DFT results

aqueous cleavage of the Si-As bond of SiH2(OH)-AsH2 (a cluster model of arsenic-doped silicon) by water, extra explicit H2O: 3, medium: pure water, mechanism: direct with no adduct
functional: ωB97M-V/C-PCM//B3LYP-D4
remark: this method missed its lab check
maximum Gibbs energy rise from the reactants or any minimum to a later transition state at 25 °C: 76.5 kJ mol⁻¹
decadic logarithm of the Eyring–Polanyi rate per bond in s⁻¹ at 25 °C in neat water: -0.6

Si-Si bond scission by OH⁻(aq) in Si(OSiH3)(SiH3)2-SiH3 (a molecular model of Si under native oxide), plus 3 explicit H2O, etchant conc. 1 M, proceeding associatively
functional: LC-ωPBE-D3(BJ)/SMD//B3LYP-D4
remark: this method missed its lab check; rough, as its top isn't a saddle
maximum Gibbs energy rise from the reactants or any minimum to a later transition state at 25 °C: 52.8 kJ mol⁻¹
log10(k_Eyring/s⁻¹) per bond at 25 °C with 1 mol/L etchant: 3.5

Al–O bond cleavage in AlF2(H2O)-OAl(OH)2(H2O) (a cluster model of Al2O3) by HCl in aqueous solution, via initial addition of the incoming ligand to the metal, 1 M etchant as a preformed complex, 3 added explicit waters
functional: LC-ωPBE-D3(BJ)/SMD//B3LYP-D4
remark: this method missed its lab check; the metal has fewer neighbors than in many solids, so may react far more easily than its film; the metal may hold too few waters; ωB97M-V's barriers on metals are below measured ones; forms with a further bridge, which can be much lower, were left out
maximum Gibbs energy rise from the reactants or any minimum to a later transition state at 25 °C: 45.1 kJ mol⁻¹
log10 k (Eyring, per bond, k in s⁻¹, 25 °C, 1 M preassociated etchant): 4.9

reaction in which HCl cleaves the Ti–N bond of Ti(OH)3-NH2, a model fragment of an oxidised titanium nitride surface, in an aqueous medium, via initial addition of the incoming ligand to the metal, 1 M etchant as a preformed complex, 3 added explicit waters
functional: LC-ωPBE-D3(BJ)/SMD//B3LYP-D4
remark: this method missed its lab check; a lower path may exist; the metal has fewer neighbors than in many solids, so may react far more easily than its film; the metal may hold too few waters; ωB97M-V's barriers on metals are below measured ones
maximum Gibbs energy rise from the reactants or any minimum to a later transition state at 25 °C: 121.3 kJ mol⁻¹
log10 k (Eyring, per bond, k in s⁻¹, 25 °C, 1 M preassociated etchant): -8.5

aqueous GeH(GeH3)(OH)–H + F⁻ reaction (Ge–H scission, cluster model of germanium), with 3 extra explicit water molecules and 1 M etchant, via an associative route other than the lowest route identified
functional: ωB97M-V/C-PCM//B3LYP-D4
remark: this method missed its lab check; ωB97M-V's barriers for Ge and SiGe are far above those from measured etch rates
maximum Gibbs energy rise from the reactants or any minimum to a later transition state at 25 °C: 141.2 kJ mol⁻¹

aqueous GeH2(GeH3)–H + F⁻ reaction (Ge–H scission, cluster model of germanium), direct reaction in 1 M etchant without forming an adduct, 3 extra explicit solvent waters
functional: r²SCAN-D4/SMD//B3LYP-D4
remark: this method missed its lab check; ωB97M-V's barriers for Ge and SiGe are far above those from measured etch rates
maximum Gibbs energy rise from the reactants or any minimum to a later transition state at 25 °C: 157.3 kJ mol⁻¹
log10(k_Eyring/s⁻¹) per bond at 25 °C with 1 mol/L etchant: -14.8

aqueous-phase reaction SiH2(OH)-Si(GeH3)3 + HF2⁻ (Si–Si cleavage, SiGe cluster model), plus 3 explicit H2O, etchant conc. 1 M, proceeding associatively
functional: ωB97M-V/SMD//B3LYP-D4
remark: this method missed its lab check
maximum Gibbs energy rise from the reactants or any minimum to a later transition state at 25 °C: 56.5 kJ mol⁻¹
log10(k_Eyring/s⁻¹) per bond at 25 °C with 1 mol/L etchant: 2.9
common logarithm of the per-bond second-order rate constant k_2 in L mol⁻¹ s⁻¹ (Eyring theory, 25 °C, infinite dilution): 2.9

aqueous Ge-H bond breaking on germanium (Ge(GeH3)2(OH)-H cluster) with HF as the etching species, with 3 extra explicit water molecules and 1 M etchant, via an associative route other than the lowest route identified
functional: PBE0-D3(BJ)/SMD//B3LYP-D4
remark: this method missed its lab check; ωB97M-V's barriers for Ge and SiGe are far above those from measured etch rates
maximum Gibbs energy rise from the reactants or any minimum to a later transition state at 25 °C: 120.6 kJ mol⁻¹